Calculated properties

[PBEsol] a single Cu adatom on two layers of pseudomorphic Cu on Mo(110) (remark: the same calculation in r2SCAN+rVV10 missed its lab check on metal adatoms; the adatom is partly embedded, or the surface buckles under it; the added element's arrangement is assumed): adsorption energy from the free atom (negative if bound) = -3.753 eV